{"compound": "TS of the ligand exchange MoBr4(g) + SiCl4(g) → MoBr3Cl(g) + SiBrCl3(g)", "system": "on the triplet surface", "method": "ωB97X-D3(BJ)", "incipient Si–Br bond distance [angstrom]": 2.50, "MBO of the forming Si–Br bond": 0.67}
{"compound": "TaBr5 + Si2Cl6 → Ta(SiCl3)Br4 + SiBrCl3 silylation transition state in the gas phase", "system": "singlet reaction channel", "method": "ωB97X-D3(BJ)", "incipient Si–Br bond distance [angstrom]": 2.28, "MBO of the forming Si–Br bond": 0.96}
{"compound": "intermediate in the aqueous cleavage of the Si-Br bond of Si(SiH3)3-Br (a cluster model of silicon after a halogen's etch) by F⁻", "system": "2 further explicit waters, etchant at 1 mol/L, associative path; at this point: adduct", "method": "B3LYP-D4/C-PCM", "d(Si–Br) for the bond to the leaving group [angstrom]": 2.940, "new Si–F bond length [angstrom]": 1.719, "∠(new bond, bond to LG) [°]": 179}